DFT results

Crystal  Symmetry  System  Theory  Remark  b(¹⁰⁷Ag) (A∥ = a + 2b) [MHz]
3C-carborundum  -  Ag_{Si} defect, 3C polytype, charge -1, spin 1, about C3v symmetry, nucleus: Ag with 4 C at 2.12 to 2.15 Å, part of the defect, 2.15 Å from the atom with the most spin  r2SCAN on HSE06 geometries  transition-metal guests' couplings missed their lab check; the orbital term is left out, and may be large  10.1
HfZrO4  Pc  Ag on Hf's site, polar orthorhombic phase, Hf and Zr in alternate (001) planes, charge 0, spin 1/2, about C1 symmetry, nucleus: Ag with 5 O at 1.99 to 2.53 Å, part of the defect, 2.53 Å from the atom with the most spin  HSE06  transition-metal guests' couplings missed their lab check; the orbital term is left out, and may be large  -3.70